According to r²SCAN+U, Mn2O7RbTi2 [Imm2] has an enthalpy of formation of -2.6 eV/atom.

According to r2SCAN, TiAu2Zn [P4/mmm] has an enthalpy of formation of -0.4 eV/atom.

According to r²SCAN+rVV10, Cl5NbSTl2 [I4mm] has an enthalpy of formation of -1.4 eV/atom.

According to r2SCAN, RhY4Zn3 [P4/mmm] has an enthalpy of formation of -0.5 eV/atom.

According to r2SCAN, PtRu3Y2 [R-3m] has an enthalpy of formation of -0.6 eV/atom.

At the r2SCAN level, CrPt2Si3 [Pmc21] shows an enthalpy of formation of -0.5 eV/atom.

At the r2SCAN level, Ga2LaPd4 [P42/mnm] shows an enthalpy of formation of -0.8 eV/atom.

At the r2SCAN level, La2SiZn5 [Cmcm] shows an enthalpy of formation of -0.5 eV/atom.